Computed values

Crystal, Symmetry, Method, Remark, Formation energy [eV atom⁻¹]
Au3Sn2Pb, R32, r2SCAN+rVV10, -, -0.11
Y2NiCu, Amm2, DFT (PBEsol), -, -0.34
orthorhombic V2BC, "Amm2, #38", DFT (r2SCAN), -, -0.62
trigonal Al4Ga4TeSe7, "P3m1, #156", rVV10, -, -0.60
triclinic CsSiTe3, "P-1, #2", DFT-LDA, doubtful: it relaxed to a cell whose proportions differ from the given one's by over 8%, -0.45
Ta5Ge, Cmmm, DFT (r2SCAN), -, -0.11
Sc2NiAs, Amm2, RPA@r2SCAN, -, -0.97
Zn2Hg2SeTe3, Pmm2, MS2, doubtful: it includes the strain energy of another functional's geometry, -0.30
tetragonal Sn2MoNb5, "P-4m2, #115", r2SCAN+SOC, -, -0.21
monoclinic CoGeSTe, "Cm, #8", DFT (PBEsol), -, -0.16
SrLaCu4Si4, Cmmm, DFT (PBEsol), -, -0.52
rhombohedral B4N2PAs, "R3m, #160", PET-MAD-S 1.6 (machine-learned potential), -, -0.20
rhombohedral MoNb2HfO6, "R3, #146", r2SCAN+D3(BJ), doubtful: it includes the strain energy of another functional's geometry, -2.43
orthorhombic In2CuIr, "Pmmm, #47", SOGGA, -, 0.00
trigonal CrMo2S2Se4, "P3m1, #156", r2SCAN-L, not the ground state; doubtful: it includes the strain energy of another functional's geometry, -0.67
tetragonal Ta2BaO6, "P4/mmm, #123", r2SCAN+rVV10, -, -3.27
rhombohedral AlGaNSb, "R3m, #160", PET-OMAD-S (machine-learned potential), -, -0.28
rhombohedral WNb2B6, "R-3m, #166", DFT-LDA, -, -0.59
CaIrGaMg, R3m, optB88-vdW, -, -0.43
LaCu2In3, P6/mmm, DFT (r2SCAN), -, -0.33
orthorhombic Al3NiAu2Ti2Hf, "Amm2, #38", r2SCAN-L, -, -0.51
Al2P, P-3m1, DFT (PBEsol), -, 0.07
ZrWSi, Ima2, hybrid DFT (HSE06), doubtful: it includes the strain energy of another functional's geometry, -0.44
orthorhombic PtCoGeSi, "Pmc2_1, #26", TPSS, doubtful: it includes the strain energy of another functional's geometry, -0.49